Computed values

compound  case  method  remark  result
isolated neutral B–Se atom pair  energies in the center-of-mass system, classical scattering by the repulsive branch of the lowest state identified  scalar-relativistic MP2  not checked against measurements  momentum-transfer cross section (at 100 eV) 2.23 Å²; momentum-transfer cross section (at 300 eV) 1.18 Å²; momentum-transfer cross section (at 1000 eV) 0.533 Å²; momentum-transfer cross section (at 3000 eV) 0.213 Å²
isolated neutral Si–Te atom pair  lowest electronic state identified  scalar-relativistic r2SCAN  -  energy of the next electron configuration found above the lowest (0.4 Å apart) 0.18 eV; energy of the next electron configuration found above the lowest (0.45 Å apart) 0.41 eV; energy of the next electron configuration found above the lowest (0.5 Å apart) 0.03 eV; energy of the next electron configuration found above the lowest (0.6 Å apart) 0.75 eV; energy of the next electron configuration found above the lowest (0.8 Å apart) 0.74 eV; energy of the next electron configuration found above the lowest (0.9 Å apart) 0.82 eV
CH$_2$OH* dissociation into CHOH* + H* on ScSi(010) (Sc/Si termination, c < a < b setting)  -  optB88-vdW//rev-vdW-DF2  the same calculation in rev-vdW-DF2 missed its lab check  activation barrier from the adsorbed reactant 1.74 eV
Si$_2$N$_2$O in non-crystalline form  reaction Si-O + NH3 → Si-NH2 + H-O of one molecule with one Si-O bond, at one 1.67 Å bond picked for a low product, with the attacked Si bonded to 2 O and 2 N, and the leaving O to 2 Si at an angle of 89° to the bond, before the molecule comes  r2SCAN+rVV10  a learned potential made the glass  Bader charge of the attacked Si 3.14 e; Bader charge of the leaving O -1.63 e